Compound & Symmetry & Method & Remark & Result \\
\hline
scandium aluminum nitride Sc₅AlN₆ & P2/m & r²SCAN & - & calculated electronic band gap 0.54 eV \\
cerium iron cobalt phosphide Ce₂FeCo₃P₄ & C222 & r²SCAN & doubtful & V/N 14.5 A^3/atom \\